[r²SCAN] ScAg (P4/nmm): lowest optical phonon at the zone centre (negative if imaginary) = 104.3 cm⁻¹
[PBE+D3(BJ)] TiS2 (P-3m1, No. 164), +1.5% isotropic strain within the (0001) plane: lowest optical phonon at the zone centre (negative if imaginary) = 150.6 cm⁻¹